First-principles data

formula, space group, system, method, remark, result, experiment
Ba2IrCuAl4, Amm2, -2.4% biaxial strain in the (100) plane, DFT-PBEsol, -, V/N 22.3 Å3/atom, -
CdHg₃STe₃, Amm2, +2% biaxial strain parallel to (001), MACE-MPA-0 (machine-learned potential), -, strain energy 2.996 meV/atom; average in-plane stress (tensile positive) 0.694 GPa, -
AgCHfNb, P2/m, -, r2SCAN+SOC, -, V/N 15.9 Å3/atom, -
γ-HZr, -, +0.8% biaxial strain parallel to (001), PET-MAD-S 1.6 (machine-learned potential), without LO-TO splitting, maximum zone-center phonon frequency (no LO-TO splitting) 1420 1/cm, -
CuN₂Na₅, I4/mmm, at a pressure of 4 GPa, DFT-HSE06, doubtful, computed direct band gap 0.853 eV, -
Sn5ZnSe5Te, Pmm2, -, DFT-r2SCAN, -, V/N 27.8 Å3/atom, -
CoMoRu₂, Cmcm, -, DFT (LDA), -, density of states within about 0.2 eV of the Fermi energy 0.710 states/eV per atom, -
IrRhSi₂, P2₁/m, +1% biaxial strain parallel to (010), OFR2, -, strain energy 2.580 meV/atom; average in-plane stress (tensile positive) 3.067 GPa, -
CdSb₂Sn, Pmn2₁, -, DFT-HSE06, -, computed Eg 0.00 eV, -
Al₂Ir₂MnPdTi₂, P4̄m2, +0.8% biaxial strain parallel to (001), DFT-PBEsol, -, density of states within about 0.2 eV of the Fermi energy 0.342 states/eV per atom; average in-plane stress (tensile positive) 1.715 GPa, -
kesterite Cu₂Se₄SnZn, I4̄, +1.5% biaxial strain parallel to (110), DFT-r2SCAN, -, length of lattice vector c 11.56 Å; ρ_calc 5.527 g/cc; mean NN distance 2.453 Å; shortest bond length from Sn to its first coordination sphere 2.590 Å; d_max from Sn to its first coordination shell 2.603 Å; strain component in the direction normal to (110) -1.146 %, "unstrained Cu2Se4SnZn (I-4): density 5.67 g/cm³; unstrained Cu2Se4SnZn (tetragonal, I-4): a = 5.693, c = 11.33 Å"
Mg₆O₈Pb, Fm3̄m, -, MACE-MPA-0 (machine-learned potential), -, longitudinal sound speed in the polycrystalline material 6.768 km/s; aggregate shear-wave velocity VS 3.963 km/s; Debye temperature ΘD from the average sound velocity 587.3 K, -